First-principles data

| crystal | symmetry | case | theory | remark | result |
|---|---|---|---|---|---|
| TaNb2Au6 | R-3m | at 2 GPa | LDA (VWN) | - | density of states within about 0.2 eV of the Fermi level 0.297 states/eV per atom |
| Sc₃Au₂Zn | No. 123 | - | MACE-MPA-0 (machine-learned potential) | without LO-TO splitting | top optical phonon 177 cm⁻¹ |